DFT results

A Cl atom (in AlCl2; bonded to Al; accepting an H bond from O; one of 2 alike) of the adsorbed product of the step O-H* + AlCl3 → O-AlCl2* + HCl on (101) surface of α-cristobalite SiO2 with a single-silanol density of 4.9 nm⁻² (coverage = 0.61/nm2) was studied in HSE06 ΔSCF on r2SCAN+rVV10 geometries (remark: its lab check passed, but had no case like this; the product may have lower forms), where its BE(Cl 2p3/2) relative to E_vac of the surface prior to adsorption (single-line experimental calibration) equals 205.12 eV.
A Ga atom (neighbours O at 1.83, 1.85, 1.88 and 1.93 Å; nearest metal Zn at 3.10 Å; 2.61 Å from the defect) at interstitial H (charge 0; as H on metal; nearest metals Zn at 1.7 Å, Zn at 1.8 Å, Ga at 2.6 Å, Ga at 3.3 Å and Zn at 3.3 Å) in low-density amorphous structure of InGaZnO4 at 5.53 grams per cubic centimetre was studied in r2SCAN meta-GGA (remark: a learned potential made the glass; this form is never the stable one in HSE06), where its s contribution to the local spin moment in the PAW sphere equals -0.001 electrons, its p-projected spin density integrated over the atomic PAW sphere equals -0.002 electrons and its l = 2 spin population in the atom's PAW augmentation sphere equals 0.001 electrons.